Computed values

Task: estimate the r2SCAN result for tetragonal HfTiAl2 in I4/mmm.
Answer: magnetic moment per atom 0.00 Bohr magnetons per atom

Task: estimate the r2SCAN result for rhombohedral Ti3Os5Ge2 in R-3m.
Answer: magnetic moment per atom 0.00 Bohr magnetons per atom

Q: What does r2SCAN+rVV10 give for monoclinic BiAsO3 in P21/c?
A: The magnetic moment per atom is 0.00 Bohr magnetons per atom.

Q: What does r2SCAN+U give for monoclinic Ti8Nb3SbO26 in P2/m?
A: The magnetic moment per atom is 0.00 Bohr magnetons per atom.

Task: estimate the r2SCAN result for orthorhombic Ta2WCo3Ga2As in C222.
Answer: magnetic moment per atom 0.00 Bohr magnetons per atom

Q: What does r2SCAN give for trigonal CoRuCu in P3m1 (remark: the magnetic order is undecided)?
A: The magnetic moment per atom is 0.00 Bohr magnetons per atom.

Task: estimate the r2SCAN+rVV10 result for rhombohedral Ra5Sb4Te3 in R-3m.
Answer: magnetic moment per atom 0.00 Bohr magnetons per atom

Task: estimate the r2SCAN result for rhombohedral Li6CuAl2 in R-3m.
Answer: magnetic moment per atom 0.00 Bohr magnetons per atom

Task: estimate the r2SCAN result for orthorhombic Mg2PtO4 in Imma.
Answer: magnetic moment per atom 0.00 Bohr magnetons per atom

Task: estimate the r2SCAN result for orthorhombic Er2MnN3 in Immm (remark: 4f moments left out).
Answer: magnetic moment per atom 0.00 Bohr magnetons per atom

Task: estimate the HSE06+D3 result for tetragonal AgPb3F8 in P4/mbm.
Answer: magnetic moment per atom 0.00 Bohr magnetons per atom

Task: estimate the r2SCAN+U result for CoSbO4 in P-421m.
Answer: magnetic moment per atom 0.00 Bohr magnetons per atom

Task: estimate the r2SCAN+rVV10 result for monoclinic InAlSe2 in C2/c.
Answer: magnetic moment per atom 0.00 Bohr magnetons per atom

Q: What does r2SCAN+U give for monoclinic copper metavanadate in C2/c (remark: the magnetic order is undecided)?
A: The magnetic moment per atom is 0.11 Bohr magnetons per atom.

Task: estimate the r2SCAN+U result for triclinic Cu6Ge5O14(CO4) in P-1.
Answer: magnetic moment per atom 0.00 Bohr magnetons per atom

Q: What does rev-vdW-DF2 give for tetragonal bismuth copper oxysulfide in P4/nmm?
A: The magnetic moment per atom is 0.00 Bohr magnetons per atom.